Task: estimate the HISS result for a substitutional Tc impurity at the Si site in beta-Si3N4 (spin-polarized, total moment 2 μB at charge state -3 and 3 μB at charge state -4, not the lowest-energy structure but a metastable one at charge state -3) (remark: one charge is never the lowest (negative U); an unsure charge correction; such values missed their lab check).
Answer: vertical emission energy if radiative (electron capture at charge -3) 1.26 eV, vertical photoionization energy (electron release from charge -4) 4.08 eV, vertical emission energy if radiative (hole capture at charge -4) 2.54 eV and vertical photoionization energy (hole release from charge -3) 5.37 eV

Task: estimate the r2SCAN result for a Ga atom (bonded to 4 O; 3.03 Å from the defect) at an O vacancy with one H 3.6 Å away (charge -1; as H on metal; the missing O was bonded to 3 In; the metals nearest to the vacant site are Ga at 1.7 Å, In at 1.7 Å, In at 2.3 Å, In at 3.1 Å and In at 3.1 Å) in amorphous multicomponent oxide with In, Ga and Zn cations in a mole ratio of 3:1:1 (remark: not checked against measurements; a learned potential made the glass; it may ionize in a larger cell; metals trap two of the electrons, and in HSE06 such forms are almost never as stable as charge +1; without the cell's charged background, about 0.2 eV higher per unit of positive charge; with the core hole its sign may differ).
Answer: initial-state Ga 1s binding-energy shift (relative to its element's mean in the defect-free film) -0.12 eV and initial-state Ga 1s binding-energy shift (relative to the same atom without the defect) -0.03 eV

Q: What does r2SCAN molecular dynamics give for the recoil ejection of Cl from the surface of Cl/Mo(100) at a coverage of 7.6 atoms/nm² (T = 0 K, cell area A = 0.79 nm², outward recoil ⊥ surface, outermost Cl bound to 2 substrate Mo atoms) (remark: this method missed its lab check on differences between elements' cohesive energies)?
A: The threshold recoil energy is 4.52 eV and the ratio of the threshold recoil energy to the frozen-atom removal energy is 1.03.

Q: What does HSE06-D3(BJ)//r2SCAN+rVV10 with a CCSD(T) cluster correction give for the etch step (*O)3Si(CH3) + HF(g) + H2O(g) → (*O)3SiF + CH4(g) + H2O(g) (HF replacing CH3, with H2O as the proton's relay) on Si-CH3-terminated α-cristobalite SiO2(101) at 4.9 groups nm⁻² (1.63 nm² slab model) (remark: not checked against measurements)?
A: The co-adsorption energy of both molecules before reaction (negative if bound) is -0.76 eV, the reaction energy (from the separated reactants to the separated products) is -1.61 eV, the reaction energy (from the separated reactants to the adsorbed products, before desorption) is -2.00 eV and the desorption energy of both gaseous products is 0.38 eV.

Task: estimate the r2SCAN + Landauer transport result for the (11-25)[1-100] symmetric tilt grain boundary in hcp Zr (remark: this method missed its lab check; may depend on the cell's size; the boundary changed form in its last relaxation).
Answer: specific resistance 3.48 fΩ m², mean electron reflection probability 66.5 % and Landauer conductance per area 0.1910 ×10¹⁵ S/m²

Task: estimate the CCSD(T)//ωB97X-D3(BJ) result for the gas-phase ion-pair formation e⁻ + NMe2Pr → nPr⁻ + NMe2⁺ (rearranged) + e⁻ (parent molecule: N,N-dimethylpropylamine) (remark: not checked against measurements).
Answer: thermochemical threshold energy at 0 K 9.09 eV

Task: estimate the r2SCAN with HSE06 band edges result for interstitial Ag in GaAl7N8 in Cm (an ordered alloy) (remark: a lower state may be missing; an unsure finite-size correction; such peaks were too low in GaN).
Answer: emission peak if radiative (electron capture at charge +2) 4.00 eV

Task: estimate the optB88-vdW//rev-vdW-DF2 result for the reaction Rh(MeCp)(chd)* → Rh(MeCp)* + chd* on Rh(211) precovered with 1.7 (MeCp) per nm² (1.78 nm² cell, chd: 1,3-cyclohexadiene) (remark: the same calculation in rev-vdW-DF2 missed its lab check on clean surfaces' barriers; an adsorbed state may be short-lived; the layer has a lower arrangement that the search missed; DFT didn't follow the whole path).
Answer: activation barrier from the adsorbed reactant 1.50 eV